DFT results

Ti3Nb2Sb [P-3c1] by PET-OMat, harmonic, on a structure that the potential relaxed and DFT didn't → minimum optical mode frequency at Γ from a machine-learning force field (MLFF, imaginary modes negative) 81 cm^-1, highest Γ-point phonon frequency without LO-TO splitting (machine-learning potential) 286 cm^-1, phonon ω_min over cell-doubling q (ML potential, < 0 if imaginary) 48 cm^-1, MLIP minimum phonon frequency ω_min (negative if imaginary, otherwise 0) 0 cm^-1, highest phonon frequency from a machine-learned interatomic potential 286 cm^-1, MLIP-predicted mean phonon wavenumber 157 cm^-1
Ti2CN4 [Pnma] by PET-MAD, harmonic, on a structure that the potential relaxed and DFT didn't → minimum optical mode frequency at Γ from a machine-learning force field (MLFF, imaginary modes negative) 92 cm^-1, highest Γ-point phonon frequency without LO-TO splitting (machine-learning potential) 1437 cm^-1, phonon ω_min over cell-doubling q (ML potential, < 0 if imaginary) 64 cm^-1, MLIP minimum phonon frequency ω_min (negative if imaginary, otherwise 0) 0 cm^-1, highest phonon frequency from a machine-learned interatomic potential 1437 cm^-1, MLIP-predicted mean phonon wavenumber 534 cm^-1
RuNF2 [P2_1/c] by PET-MAD, harmonic, on a structure that the potential relaxed and DFT didn't → minimum optical mode frequency at Γ from a machine-learning force field (MLFF, imaginary modes negative) 93 cm^-1, highest Γ-point phonon frequency without LO-TO splitting (machine-learning potential) 2140 cm^-1, phonon ω_min over cell-doubling q (ML potential, < 0 if imaginary) 56 cm^-1, MLIP minimum phonon frequency ω_min (negative if imaginary, otherwise 0) 0 cm^-1, highest phonon frequency from a machine-learned interatomic potential 2141 cm^-1, MLIP-predicted mean phonon wavenumber 384 cm^-1
Mn2Rh2S5 [P3m1] by PET-OMat, harmonic, on a structure that the potential relaxed and DFT didn't → minimum optical mode frequency at Γ from a machine-learning force field (MLFF, imaginary modes negative) 14 cm^-1, highest Γ-point phonon frequency without LO-TO splitting (machine-learning potential) 372 cm^-1, phonon ω_min over cell-doubling q (ML potential, < 0 if imaginary) -8 cm^-1, highest phonon frequency from a machine-learned interatomic potential 372 cm^-1
Pd2SnRuTe6 [P2/m] by PET-MAD, harmonic, on a structure that the potential relaxed and DFT didn't → minimum optical mode frequency at Γ from a machine-learning force field (MLFF, imaginary modes negative) 19 cm^-1, highest Γ-point phonon frequency without LO-TO splitting (machine-learning potential) 220 cm^-1, phonon ω_min over cell-doubling q (ML potential, < 0 if imaginary) 8 cm^-1, MLIP minimum phonon frequency ω_min (negative if imaginary, otherwise 0) 0 cm^-1, highest phonon frequency from a machine-learned interatomic potential 222 cm^-1, MLIP-predicted mean phonon wavenumber 123 cm^-1
AlCrGeSe5 [P-1] by PET-OMat, harmonic, on a structure that the potential relaxed and DFT didn't → minimum optical mode frequency at Γ from a machine-learning force field (MLFF, imaginary modes negative) 21 cm^-1, highest Γ-point phonon frequency without LO-TO splitting (machine-learning potential) 403 cm^-1, phonon ω_min over cell-doubling q (ML potential, < 0 if imaginary) -3 cm^-1, highest phonon frequency from a machine-learned interatomic potential 403 cm^-1
Ag4NiTe4 [P-1] by PET-MAD, harmonic, on a structure that the potential relaxed and DFT didn't → minimum optical mode frequency at Γ from a machine-learning force field (MLFF, imaginary modes negative) 8 cm^-1, highest Γ-point phonon frequency without LO-TO splitting (machine-learning potential) 225 cm^-1, phonon ω_min over cell-doubling q (ML potential, < 0 if imaginary) 4 cm^-1, MLIP minimum phonon frequency ω_min (negative if imaginary, otherwise 0) 0 cm^-1, highest phonon frequency from a machine-learned interatomic potential 225 cm^-1, MLIP-predicted mean phonon wavenumber 96 cm^-1
PtSn3O5 [Cm] by PET-MAD, harmonic, on a structure that the potential relaxed and DFT didn't → minimum optical mode frequency at Γ from a machine-learning force field (MLFF, imaginary modes negative) 11 cm^-1, highest Γ-point phonon frequency without LO-TO splitting (machine-learning potential) 765 cm^-1, phonon ω_min over cell-doubling q (ML potential, < 0 if imaginary) -28 cm^-1, MLIP minimum phonon frequency ω_min (negative if imaginary, otherwise 0) -28 cm^-1, highest phonon frequency from a machine-learned interatomic potential 776 cm^-1
Y3InN4 [R-3m] by PET-MAD, harmonic, on a structure that the potential relaxed and DFT didn't → minimum optical mode frequency at Γ from a machine-learning force field (MLFF, imaginary modes negative) 88 cm^-1, highest Γ-point phonon frequency without LO-TO splitting (machine-learning potential) 583 cm^-1, phonon ω_min over cell-doubling q (ML potential, < 0 if imaginary) 46 cm^-1, MLIP minimum phonon frequency ω_min (negative if imaginary, otherwise 0) 0 cm^-1, highest phonon frequency from a machine-learned interatomic potential 599 cm^-1, MLIP-predicted mean phonon wavenumber 286 cm^-1
Hf2SiN4 [Pnma] by PET-MAD, harmonic, on a structure that the potential relaxed and DFT didn't → minimum optical mode frequency at Γ from a machine-learning force field (MLFF, imaginary modes negative) 49 cm^-1, highest Γ-point phonon frequency without LO-TO splitting (machine-learning potential) 931 cm^-1, phonon ω_min over cell-doubling q (ML potential, < 0 if imaginary) 50 cm^-1, MLIP minimum phonon frequency ω_min (negative if imaginary, otherwise 0) 0 cm^-1, highest phonon frequency from a machine-learned interatomic potential 991 cm^-1, MLIP-predicted mean phonon wavenumber 437 cm^-1
BaMoAgP3 [Pm] by PET-MAD, harmonic, on a structure that the potential relaxed and DFT didn't → minimum optical mode frequency at Γ from a machine-learning force field (MLFF, imaginary modes negative) 10 cm^-1, highest Γ-point phonon frequency without LO-TO splitting (machine-learning potential) 463 cm^-1, phonon ω_min over cell-doubling q (ML potential, < 0 if imaginary) 6 cm^-1, MLIP minimum phonon frequency ω_min (negative if imaginary, otherwise 0) 0 cm^-1, highest phonon frequency from a machine-learned interatomic potential 464 cm^-1, MLIP-predicted mean phonon wavenumber 202 cm^-1
GeNb2O7 [Pnma] by PET-MAD, harmonic, on a structure that the potential relaxed and DFT didn't → minimum optical mode frequency at Γ from a machine-learning force field (MLFF, imaginary modes negative) 37 cm^-1, highest Γ-point phonon frequency without LO-TO splitting (machine-learning potential) 939 cm^-1, phonon ω_min over cell-doubling q (ML potential, < 0 if imaginary) 23 cm^-1, MLIP minimum phonon frequency ω_min (negative if imaginary, otherwise 0) 0 cm^-1, highest phonon frequency from a machine-learned interatomic potential 955 cm^-1, MLIP-predicted mean phonon wavenumber 386 cm^-1